Computed values

RPBE//r2SCAN+rVV10 run on SnF4(001), reaction Sn* + 4 F* + 2 HNMe2(g) → Sn vacancy + SnF2(NMe2)2(g) + 2 HF(g) at a top Sn atom (originally bonded to 6 F), 1.65 nm² cell (remark: r2SCAN+rVV10 missed its lab check on which materials etch) finished: total reaction energy per atom removed = 2.49 eV
RPBE//r2SCAN+rVV10 run on fluorinated α-Al2O3(0001), with 10.2 F per nm², reaction Al* + 3 F* + H2(g) → Al vacancy + AlHF2(g) + HF(g) at a top Al atom (originally bonded to 3 F and 3 O), in a rebuilt form of the surface, 1.37 nm² cell (remark: r2SCAN+rVV10 missed its lab check on which materials etch; the starting site has a lower form; the surface has many rebuilt forms, and lower ones may exist) finished: total reaction energy per atom removed = 4.27 eV
ωB97M-V//r2SCAN+rVV10 run on (101̄4) surface of NiCl₂, reaction Ni* + 2 Cl* + 2 H2(g) → Ni vacancy + NiH2(g) + 2 HCl(g) at a top Ni atom (originally bonded to 5 Cl), 1.44 nm^2 surface supercell (remark: r2SCAN+rVV10 missed its lab check on which materials etch; another spin state is close in energy) finished: total reaction energy per atom removed = 6.29 eV
r2SCAN+rVV10 run on Cl-terminated m-HfO₂(1̄11) (9.2 Cl nm⁻²), reaction Hf* + 4 Cl* + 2 CH3CN(g) → Hf vacancy + HfCl4(CH3CN)2(g) at a top Hf atom (originally bonded to 4 O and 3 Cl), 1.31 nm^2 surface supercell (remark: not checked against measurements; includes the strain of a crowded layer; may include a rearrangement of the surface) finished: total reaction energy per atom removed = 0.10 eV
rev-vdW-DF2//r2SCAN+rVV10 run on HfF4(100), reaction Hf* + 4 F* + 4 C2H6(g) → Hf vacancy + Hf(C2H5)4(g) + 4 HF(g) at a top Hf atom (originally bonded to 6 F), 1.52 nm² cell (remark: r2SCAN+rVV10 missed its lab check on which materials etch) finished: total reaction energy per atom removed = 12.58 eV
RPBE//r2SCAN+rVV10 run on fluorinated monoclinic ZrO2(-111), with 18.0 F per nm², reaction Zr* + 4 F* + Si(CH3)3(OCH3)(g) → Zr vacancy + ZrF3(OCH3)(g) + SiF(CH3)3(g) at a top Zr atom (originally bonded to already come out onto the surface, 6.4 Å from its site, and has 6 F), in a rebuilt form of the surface, 1.33 nm² cell (remark: r2SCAN+rVV10 missed its lab check on which materials etch; the surface has many rebuilt forms, and lower ones may exist; the surface is metastable, as it has a lower form) finished: total reaction energy per atom removed = 0.70 eV
HSE06-D3(BJ)//r2SCAN+rVV10 run on ScF₃ bulk phase in Pm-3m, etch reaction ScF3(s) + 2 HI(g) → ScFI2(g) + 2 HF(g) (remark: only r2SCAN+rVV10 has a lab check's verdict) finished: total reaction energy per atom removed = 3.91 eV
HSE06-D3(BJ)//r2SCAN+rVV10 run on bulk CaF2 in Fm-3m, etch reaction CaF2(s) + CH4(g) → CaF(CH3)(g) + HF(g) (remark: only r2SCAN+rVV10 has a lab check's verdict) finished: total reaction energy per atom removed = 7.21 eV